DFT results

Task: estimate the r²SCAN result for Al4PbBaO8 (#44).
Answer: EFG tensor eigenvalue V_zz for Al -0.71 ×10²¹ V/m², η of the EFG at Al 0.99, magnitude of C_Q(Al) 2.52 MHz and highest pure quadrupole resonance frequency of aluminum 0.668 MHz

Task: estimate the r²SCAN result for Zn11Sm3 (#71).
Answer: volume per atom 18.0 Å³ per atom

Task: estimate the r²SCAN result for Sr2Zn3In5 (Ibam).
Answer: Sr 4d projected DOS at the Fermi level (states/eV per Sr atom) 0.34, Zn 3d projected DOS at the Fermi level (states/eV per Zn atom) 0.009, In 5s projected DOS at the Fermi level (states/eV per In atom) 0.044 and In 5p projected DOS at the Fermi level (states/eV per In atom) 0.37

Task: estimate the r²SCAN result for Y2PaMoO8 (Cmmm).
Answer: absolute local spin moment on Mo including SOC 0.48 μ_B

Q: What does r2SCAN+U give for AgWP2O8 (#12)?
A: The volume per atom is 14.3 Å³ per atom.

Task: estimate the r²SCAN result for Y8As3PS4 (#166).
Answer: average Y Bader charge 1.79 e, average As Bader charge -1.94 e, average P Bader charge -2.05 e and average S Bader charge -1.62 e

Q: What does r²SCAN give for Ni5YSb3 (#63)?
A: The optical dielectric constant (real part, 633 nm) is -0.65 and the absorptive part ε_2 of the complex permittivity for 633 nm light is 17.

Task: estimate the r2SCAN+rVV10 result for PtSr3Ba (#107).
Answer: bulk modulus K 17 GPa